Ta2NbVO10 (space group Pm); PBEsol (remark: doubtful: the cell and its end members may not have kept one structure); mixing enthalpy with respect to P2/m TaNbO5 and P2/m TaVO5: 18.51 meV per atom